| Formula | Functional | Mo-N separation at the saddle point for the dissociating bond [Å] | abs(ν_imag) at the TS, rigid slab [cm-1] | q_Bader(ads) at the TS [e] | E_ZPE(TS) − E_ZPE(IS) [eV] |
|---|---|---|---|---|---|
| reaction Mo(CH3NCH2)(N(CH3)2)3* → Mo(N(CH3)2)3* + CH3NCH2* on Mo/N-terminated β-Mo2N(001) | rev-vdW-DF2 | 2.98 | 194 | -0.97 | -0.03 |
| reaction Mo(CH3NCH2)(N(CH3)2)3* → Mo(N(CH3)2)3* + CH3NCH2* on Mo(321) | rev-vdW-DF2 | 2.71 | 152 | -1.35 | -0.13 |